Computed values

Within r²SCAN, BaSr2Pt2 (space group P4/mbm) is found to have a Vzz(Ba) of 11.1 ×10²¹ V/m², an asymmetry parameter of the electric field gradient at Ba of 0.00, a size of the Ba NMR quadrupolar coupling CQ of 63.5 MHz, a highest-frequency Ba NQR line of 31.7 MHz, a Vzz(Sr) of 7.70 ×10²¹ V/m² and an asymmetry parameter of the electric field gradient at Sr of 0.02. Within r²SCAN, K2Ca4Si8O21 (space group P-1) is found to have a Vzz(K) of -2.26 ×10²¹ V/m², an asymmetry parameter of the electric field gradient at K of 0.44, a size of the K NMR quadrupolar coupling CQ of 3.30 MHz and a highest-frequency K NQR line of 1.70 MHz. Within r²SCAN, Ce2MgCu2 (space group P4/mbm) is found to have a Vzz(Mg) of 0.66 ×10²¹ V/m², an asymmetry parameter of the electric field gradient at Mg of 0.03, a size of the Mg NMR quadrupolar coupling CQ of 3.16 MHz, a highest-frequency Mg NQR line of 0.948 MHz, a Vzz(Cu) of 5.28 ×10²¹ V/m² and an asymmetry parameter of the electric field gradient at Cu of 0.46. K2NbCl6 (space group P4/mnc) was studied in r2SCAN+rVV10, where its Vzz(K) equals 1.05 ×10²¹ V/m², its asymmetry parameter of the electric field gradient at K equals 0.15, its size of the K NMR quadrupolar coupling CQ equals 1.53 MHz, its highest-frequency K NQR line equals 0.769 MHz, its Vzz(Nb) equals 12.9 ×10²¹ V/m² and its asymmetry parameter of the electric field gradient at Nb equals 0.33. Within r2SCAN+rVV10, CsYBeTe3 (space group Cmcm) is found to have a Vzz(Cs) of 4.14 ×10²¹ V/m², an asymmetry parameter of the electric field gradient at Cs of 0.97, a size of the Cs NMR quadrupolar coupling CQ of 0.344 MHz, a highest-frequency Cs NQR line of 0.066 MHz, a Vzz(Y) of 2.69 ×10²¹ V/m² and an asymmetry parameter of the electric field gradient at Y of 0.50. Within r²SCAN, Mg4Rh2PdAg (space group R-3m) is found to have a Vzz(Ag) of 0.42 ×10²¹ V/m² and an asymmetry parameter of the electric field gradient at Ag of 0.00. Within r²SCAN, LaIr2Ge2 (space group I4/mmm) is found to have a Vzz(La) of -7.49 ×10²¹ V/m², an asymmetry parameter of the electric field gradient at La of 0.00, a size of the La NMR quadrupolar coupling CQ of 37.3 MHz, a highest-frequency La NQR line of 8.00 MHz, a Vzz(Ge) of 5.43 ×10²¹ V/m² and an asymmetry parameter of the electric field gradient at Ge of 0.00. Pd3PtAl3Si (space group R3) was studied in r²SCAN, where its Vzz(Pd) equals -1.16 ×10²¹ V/m², its asymmetry parameter of the electric field gradient at Pd equals 0.99, its size of the Pd NMR quadrupolar coupling CQ equals 18.5 MHz, its highest-frequency Pd NQR line equals 4.91 MHz, its Vzz(Al) equals -1.43 ×10²¹ V/m² and its asymmetry parameter of the electric field gradient at Al equals 0.53. Ca2PdZn6 (space group P-3m1) was studied in r²SCAN, where its Vzz(Ca) equals 0.69 ×10²¹ V/m², its asymmetry parameter of the electric field gradient at Ca equals 0.00, its size of the Ca NMR quadrupolar coupling CQ equals 0.685 MHz, its highest-frequency Ca NQR line equals 0.147 MHz, its Vzz(Pd) equals -0.33 ×10²¹ V/m² and its asymmetry parameter of the electric field gradient at Pd equals 0.00. Sr2PdIn2Sn4 (space group I4/mmm) was studied in r²SCAN, where its Vzz(Sr) equals -1.16 ×10²¹ V/m², its asymmetry parameter of the electric field gradient at Sr equals 0.00, its size of the Sr NMR quadrupolar coupling CQ equals 8.56 MHz, its highest-frequency Sr NQR line equals 1.43 MHz, its Vzz(In) equals -5.62 ×10²¹ V/m² and its asymmetry parameter of the electric field gradient at In equals 0.00. CrMnGaC (space group P63mc) was studied in r²SCAN, where its Vzz(Cr) equals 2.04 ×10²¹ V/m², its asymmetry parameter of the electric field gradient at Cr equals 0.00, its size of the Cr NMR quadrupolar coupling CQ equals 7.39 MHz, its highest-frequency Cr NQR line equals 3.69 MHz, its Vzz(Mn) equals 1.08 ×10²¹ V/m² and its asymmetry parameter of the electric field gradient at Mn equals 0.00. Within r²SCAN, Pb2GdSbO6 (space group C2/m) is found to have a Vzz(Sb) of -5.77 ×10²¹ V/m², an asymmetry parameter of the electric field gradient at Sb of 0.16, a size of the Sb NMR quadrupolar coupling CQ of 75.8 MHz and a highest-frequency Sb NQR line of 22.6 MHz.